* osmium (Os) (P63/mmc), unsupported 1.08-nm-thick nanosheet with (0001) faces, made, 5 atomic layers thick, top surface covered by an ordered fluorine overlayer at 7.7 atoms nm⁻², T = 300 K, current ∥ [1-100]: r²SCAN (remark: not checked against measurements) ballistic conductance per width (Fermi level shifted by -0.2 eV) 16.7 G₀/nm, ballistic conductance per width (Fermi level shifted by -0.1 eV) 17.2 G₀/nm, ballistic conductance per width (Fermi level shifted by +0.1 eV) 18.2 G₀/nm, ballistic conductance per width (Fermi level shifted by +0.2 eV) 18.8 G₀/nm
* dangling-bond center As2O≡In• near the interface between HfO2 and an In-terminated InAs(001) substrate, 0.2 Å into the InAs from interface 1, its upper cation-terminated (001) face against HfO2: HSE06 (remark: one site in one model; one charge is only metastable; this method failed its lab check on Si and SiC; includes rebonding) mass-weighted displacement ΔQ between the charge states (+1/-1) 19.8 amu^½ Å
* W_ad on Si/W-terminated C11b-WSi2(110), unreconstructed surface: r²SCAN (remark: not checked against measurements; its lowest form is W on Si's site plus Si adatom; uses lower magnetic states in which it wasn't relaxed; this ideal face wouldn't be stable in equilibrium) Vineyard attempt frequency (across [-110]) 3.2 THz, magnitude of the saddle's imaginary frequency (across [-110]) 1.7 THz
* alpha-calcium difluoride, point defect Co_i: HSE06 (remark: a lower state may be missing; less sure for a partly filled d or f shell; the host's gap may be too narrow; this method missed its lab check) transition level above valence band (+2/+1) 5.38 eV, transition level below conduction band (+2/+1) 4.07 eV, transition level above valence band (-1/-3) 8.77 eV, transition level below conduction band (-1/-3) 0.67 eV
* Re diffusion along the Σ5 (310)[001] symmetric tilt grain boundary in fcc Ir: GGA-PBEsol (remark: the same calculation in r2SCAN missed its lab check; not relaxed in its magnetic state) segregation energy from its most stable site in bulk Ir (negative if bound) -0.25 eV
* gaseous BCl2(OtBu), name: (tert-butoxy)dichloroborane: binary-encounter-Bethe (BEB) theory on G0W0 levels//ωB97X-D3(BJ) (remark: not checked against measurements) electron-impact ionization rate coefficient (Maxwellian electrons, kT = 2 eV) 2.7e-16 m³/s, electron-impact ionization rate coefficient (Maxwellian electrons, kT = 3 eV) 2.9e-15 m³/s, electron-impact ionization rate coefficient (Maxwellian electrons, kT = 5 eV) 2.3e-14 m³/s, electron-impact ionization rate coefficient (Maxwellian electrons, kT = 10 eV) 1.3e-13 m³/s
* TaN(001)/a-Al2O3/TaN(001) stack, O atom (bonded to 4 Al at 1.78 to 2.16 Å; 5.2 Å into the amorphous Al2O3 from the electrode's outer plane) in a stack: PBEsol ΔSCF on r²SCAN geometries (remark: atoms' shifts narrowly missed their lab check; one small model of the interface; the stack has a lower, rebuilt form; the shift's zero is unsure by a few tenths of an eV) core-level O 1s binding-energy shift (relative to the mean line 3 to 5.5 Å from the metal in the amorphous Al2O3) 0.54 eV, initial-state part of the O 1s shift (relative to the mean line 3 to 5.5 Å from the metal in the amorphous Al2O3) 0.45 eV, final-state (screening) part of the O 1s shift (relative to the mean line 3 to 5.5 Å from the metal in the amorphous Al2O3) 0.09 eV
* zinc-blende Si0.5Ge0.5, P_Ge–v_Ge pair, alloy with ordered site occupancy, spin-only moment 0 μ_B at charge state +1, 1 μ_B at charge state 0, higher-energy metastable configuration at charge state 0: HSE06 (remark: the same atoms are lower as another defect; such barriers missed their lab check, and real ones can be far lower) Marcus capture barrier (electron capture at charge +1) 0.91 eV, Marcus capture barrier (hole capture at charge 0) 0.00 eV